Compound; Space group; Case; Method; Remark; Result
loss of one I atom from adsorbed AlClI to the surface, forming AlCl* and I*, on Al-terminated Al3Ta(110); -; -; RPBE//rev-vdW-DF2; this method puts whole depositions too far uphill; surface reaction energy ΔE, each adsorbate in its own cell 0.34 eV
hydrogen interstitial in low-density a-InGaZnO4 with a density of 5.24 g cm⁻³; -; q = +1, O–H group with O–In = 2.07, 2.11 Å and H···O = 2.0 Å to the next O; r2SCAN; "a learned potential made the glass; this method's wavenumbers just missed their lab check"; "calculated harmonic O-H stretch frequency 3480 1/cm; d_O-H 0.978 Å; QTAIM charge of H 0.61 e"
β-Ga2O3; C2/m; Al on Ga's site next to a vacancy of Ga, in the lowest form on its migration path; PBEsol; "depends on the cell's size; a rival form or path lies close; not checked against measurements"; "min eig(Pij), elastic dipole tensor, q = -3, EF − E_VBM = 0 (positive for expansion) -9.5 eV; intermediate principal double-force moment of the defect (elastic dipole, positive = expansive), charge -3, Fermi level at the top of the valence band 4.7 eV; largest eigenvalue of the defect force-dipole tensor at charge -3, with the Fermi level at the valence band edge (positive when the defect expands the lattice) 7.0 eV"
amorphous InGaO_x (In/Ga = 1/2); -; "O atom (of a hydroxyl; neighbours Ga at 1.89 Å (which has 5 O), In at 2.22 Å (6 O); H at 0.995 Å; 0.99 Å from the defect) at interstitial H (charge +1; as a hydroxyl; nearest metals Ga at 2.4 Å, Ga at 2.5 Å, In at 2.6 Å, In at 2.9 Å and In at 3.1 Å)"; r2SCAN ΔSCF; "a learned potential made the glass; without the cell's charged background, about 0.2 eV higher per unit of positive charge"; ΔBE(O 1s) relative to the O mean in the defect-free film 0.61 eV
alpha-CaF2; -; interstitial Na (Na_{i}); HSE06; "a lower state may be missing; the carriers may be the host's own; a further charge may be stable; this method missed its lab check"; "most positive thermodynamically stable charge state 1 e; lowest thermodynamically stable charge state 0.00 e"
SiBCN (amorphous, 8 at% H, model formula Si28B24N54C8H10); -; reaction B-C + H2 → B-H + H-C of one molecule with one B-C bond, at the bond site of the lowest-energy saddle point identified; PBE0-D3(BJ) on r2SCAN+rVV10 geometries; "barely checked against measurements; the glass is a bond-switching model; this glass's gap and easiest reactions may be those of defects; probably about 0.2 eV too low, to judge by coupled cluster on molecules"; energy barrier relative to the most stable pre-reaction complex at the bond 0.47 eV
Pca2₁ HfO2; -; film orientation (001), +2% biaxial strain, lowest unconstrained path located for switching 32 formula units; PBEsol; "not checked against measurements; the path passes a structure below both polar states; its saddle is one of uniform reversal"; switching barrier Eb 26.7 meV per formula unit
interstitial F in amorphous Ga-Zn oxide (Ga:Zn = 2:1); -; at a site where it rests at charge -1 as a fluoride ion, with F bonded to Ga at 1.98 Å, Ga at 2.04 Å, Fermi level at the conduction band minimum, against ½F2; HSE06; "a learned potential made the glass; not checked against measurements; one site in one model"; defect formation energy, q = -1 -3.27 eV
amorphous Si2N2O with surface concentrations [NH2] = 1.7 nm⁻², [OH] = 3.4 nm⁻² and [NH] = 3.4 nm⁻²; -; etch step (*NH)2(*O)Si(OH) + HF(g) → (*NH)2(*O)SiF + H2O(g) (HF replacing OH), 1.18 nm² slab cell, reaction at the Si with starting bonds of 1.62 and 1.66 Å to O and 1.70 and 1.73 Å to N, of which the 1.62 Å one is cleaved; RPBE//r2SCAN+rVV10; "not checked against measurements; one patch of a glass that a learned potential made; one site of one small amorphous model; the surface is metastable, as it has a lower form"; binding energy of the reactant to the surface (negative if bound) -0.27 eV
interstitial O near the interface of amorphous Al2O3 on amorphous InGa3Zn2O8; -; 0.9 Å into the amorphous InGa3Zn2O8 from interface 2, bonded to 1 Al + 1 In + 1 O at charge +2, bonded to 1 Ga + 1 In + 1 Zn at charge -2; HSE06; one site in one model; "total spin magnetic moment (q = 0) 0.00 μB; distance from the O atom to its nearest bonded neighbour, O, charge state 0 1.474 Å; IAO charge on the oxygen atom (q = 0) -0.44 e"
gaseous AlO(OH); -; name: hydroxooxoaluminium; CCSD(T)//ωB97X-D3(BJ); not checked against measurements; "vertical IP 10.06 eV; adiabatic IP 9.76 eV; EA (vertical) 0.74 eV; EA (adiabatic) 1.22 eV; first VDE of the corresponding monoanion 1.99 eV"
pristine C54-TiSi2(001); -; "reaction SiMe3(NMe2) → C5H14NSi* + H* (by C-H scission; SiMe3(NMe2) = (dimethylamino)trimethylsilane), 1.57 nm² supercell"; optB88-vdW//r2SCAN+rVV10; "r2SCAN+rVV10 missed its lab check on barriers; the slab has a lower form"; transition-state energy referenced to the reactants at infinite separation -0.24 eV
gaseous In(tBu)3; -; name: tris(tert-butyl)indium; ωB97M-V without VV10//ωB97X-D3(BJ); -; total dipole moment 0.16 D
H interstitial in an amorphous Ga-Zn mixed oxide (Ga:Zn = 1:1 by moles of metal); -; defect charge 0, H bridging two Zn at 1.67 and 1.90 Å, H to nearest O 2.24 Å; r2SCAN; a learned potential made the glass; QTAIM charge of H -0.17 e
clean AlN(10-10); -; "etch step *NH2 + *NH → *N + NH3(g) (NH3 forming from NH2 and a neighbouring NH; once the site has reacted with 3 HCl), 0.93 nm² surface cell"; ωB97M-V//r2SCAN+rVV10; "not checked against measurements; other bonds change too; the initial surface may have a lower form"; ΔE_rxn (separated products, best site found) 3.50 eV
OH/Ni(111); -; surface cell area 0.85 nm²; rev-vdW-DF2; -; "work function Φ at 9.4 nm⁻² 4.72 eV; Bader net charge per adsorbed species (mean) at 9.4/nm² -0.51 e"
a-Ta2O5 (4.7 OH/nm²); -; "reaction O-[C4H12NSi]* + MoCl5 → O-MoCl4* + [C4H12NSi]Cl at a full inhibitor layer of bis(dimethylamino)dimethylsilane (bound by SiMe2(NMe2)2 + H* → SiC4H12N* + C2H7N; 3.1 per nm²), less one molecule per cell,, 1.27 nm² supercell"; rev-vdW-DF2//r2SCAN+rVV10; "not checked against measurements; one patch of a glass that a learned potential made; other bonds change too; the slab has a lower form"; "ΔE_rxn (separated reactants → adsorbed products) -0.11 eV; reaction energy between isolated reactants and isolated products -0.62 eV"
amorphous gallium zinc oxide (5:1 Ga:Zn) with one O replaced by F; -; for EF at the conduction band minimum and ½F2 and ½O2 reservoirs, at the oxygen site formerly bound to gallium at 1.81, 1.87 and 1.96 Å; r2SCAN; "a learned potential made the glass; not checked against measurements; one site in one model"; defect formation energy, q = +1 -0.40 eV
polar orthorhombic (Pca21) HfO2 with Sn on 18.8% of the cation sites; -; stress-free, one quasi-random Hf26Sn6O64 cell, lowest unconstrained path found for polarization reversal in 32 formula units; r2SCAN+rVV10; the saddle is unconfirmed; "volume per cation site at the transition state 34.89 Å³; theoretical Eg (at the transition state) 4.53 eV"
clean molybdenum (110) surface; -; "reaction MoCl5 → MoCl4* + Cl* at a full inhibitor layer of tris(dimethylamino)(methyl)silane (bound by SiMe(NMe2)3 → SiC5H15N2* + C2H6N*; 1.3 per nm²), less one molecule per cell,, 1.54 nm² periodic slab, gas held at 10 Pa"; transition-state theory on optB88-vdW//r2SCAN+rVV10; "not checked against measurements; an upper limit; with estimated vibrations"; log10 of the fraction of impinging molecules that react at 400 °C 0.0
product-complex minimum on the gas-phase potential energy surface for the protolysis MoF6 + H2O2 → Mo(OOH)F5 + HF; -; S = 0; ωB97M-V//ωB97X-D3(BJ); not checked against measurements; enthalpy relative to the separated reactants at 298 K -39.4 kJ/mol
fourth intermediate in the aqueous cleavage of the Si-N bond of Si(NHSiH3)2F-NHSiH3 (a cluster model of silicon nitride) by water (helped by H3PO4); -; "3 further explicit waters, etchant at 1 mol/L, associative path; at this point: adduct"; B3LYP-D4/C-PCM; -; d(Si–N) for the bond to the leaving group 1.947 Å
intermediate in the aqueous cleavage of the Si-O bond of Si(CH3)3-OSiH3 (a cluster model of a low-k organosilicate) by NH2O⁻; -; "3 further explicit waters, etchant at 1 mol/L, associative path; at this point: adduct"; B3LYP-D4/C-PCM; -; d(Si–O) for the bond to the leaving group 1.833 Å
Os2B3; #194; structure optimized with r2SCAN; HSE06 + Boltzmann transport with a constant mean free path; not checked against measurements; "orbital magnetoresistance with the field perpendicular to the current (three-axis average, field × mean free path = 100 T nm) 0.25 %; orbital magnetoresistance with the field perpendicular to the current (three-axis average, field × mean free path = 1000 T nm) 14 %; longitudinal orbital magnetoresistance Δρ/ρ at Bℓ = 100 T nm, averaged over three axes 0.058 %; longitudinal orbital magnetoresistance Δρ/ρ at Bℓ = 1000 T nm, averaged over three axes 2.7 %"